r2SCAN+rVV10 with HSE06 band edges predicts that a F-on-Se substitution (F_Se) in Sn3TeSe8 (R-3m, no. 166) (Wyck. 18h, x/a = 0.16, y/b = 0.84, z/c = 0.08) has a charge-state transition level (+/0) referenced to the VBM of 0.29 eV and a charge-state transition level (+/0) under the CBM of 0.01 eV.
r2SCAN with HSE06 band edges gives a Li-on-Cd substitution (Li_Cd) in MgCd3O4 (Pmmm, no. 47) (Wyckoff position 2t at (0.5, 0.5, 0.24)) a charge-state transition level (0/-) referenced to the VBM of 0.01 eV and a charge-state transition level (0/-) under the CBM of 1.27 eV.